Computed values

| compound | case | method | remark | E_CBM(PtSe2) − E_vac(below the polar layer) [eV] |
|---|---|---|---|---|
| bilayer heterojunction with a PtSe2 top layer and a polar CuBiP2Se6 bottom layer | √3×√3/1×1 supercell, twist angle 30°, polar layer strained to match, its polarization pointing away from PtSe2, which is on its Cu-free side | HSE06 on r2SCAN+rVV10 geometries | not checked against measurements | -3.821 |